Calculated properties

crystal	symmetry	system	functional	interatomic distance d_Si–O from the defect Si, averaged over 6 adjacent O atoms [Å]
rhombohedral AlLaO3	R-3c, no. 167	silicon at the aluminum position (Si_Al), charge state +1, S6 symmetry	PBEsol at r2SCAN's lattice	1.818